ωB97X-D3(BJ) gives gaseous TeMePh⁻ (doublet, in loosely held pieces, anion of: methyl(phenyl)tellurium) (remark: the ion is at best metastable) a Hirshfeld charge of the tellurium atom of -0.56 e and a Hirshfeld spin population on the Te atom of 0.00.